Calculated properties

H-terminated Ge(110) (one H per top Ge atom) with 4.4 H per nm² replaced by Cl, reaction H(surface) + HCl(g) → Cl(surface) + H2(g), in-plane supercell area: 1.36 nm2 | r2SCAN+rVV10 (remark: this method missed its lab check on metals) | integral reaction energy at this coverage, averaged from zero coverage -0.69 eV | mean energy of reaction for raising the coverage from 2.2 per nm² to this value -0.66 eV